DFT results

| crystal | symmetry | system | method | average linear-response Hubbard U [eV] | mean extended Hubbard parameter V for metal–ligand pairs (linear response) [eV] | PBEsol+U+V d-orbital weight at the VBM [%] |
|---|---|---|---|---|---|---|
| ferric titanate | No. 2 | element: Fe | PBEsol+U+V | 6.20 | 1.11 | 13 |
| SrCoMnThO6 | No. 2 | element: Co | PBEsol+U+V | 8.35 | 0.97 | 12 |
| infinite-layer CaCuO2 | - | element: Cu | PBEsol+U+V | 10.10 | 1.35 | 7 |
| V2SiO4 | No. 227 | element: V | PBEsol+U+V | 6.18 | 0.86 | 76 |